Simulation summary

DFT (r2SCAN) predicts that FeIr4 (space group R-3m) has a volume of 13.9 Å³/atom.